First-principles data

r2SCAN+U run on triclinic Ag3CrBr2F6 (space group P-1, triclinic) finished: average net Bader charge per Ag atom = 0.78 e, average net Bader charge per Cr atom = 2.28 e, average net Bader charge per Br atom = -0.29 e, average net Bader charge per F atom = -0.68 e